First-principles data

## Zr$_{3}$HfN$_{4}$ (Cmmm)
DFT (PBEsol) results
min. optical phonon freq. at Γ (imag. as negative): 135.5 cm⁻¹
electron-phonon coupling constant λ: 0.693
electronic MFP λ$_{e}$ (T = 300 K): 5.838 nm

## hexagonal close-packed La, at 8 GPa
r2SCAN meta-GGA results
cell parameter a: 3.444 Å
c lattice constant: 5.669 Å
ρ$_{calc}$: 7.921 g cm⁻³
⟨d$_{NN}$⟩: 3.444 Å
minimum distance from La to its nearest neighbors: 3.444 Å
distance from La to its farthest first-shell neighbor: 3.462 Å
measured: La (α hcp, P63/mmc) at ambient pressure: density = 6.174 g/cm³ (293 K, X-ray)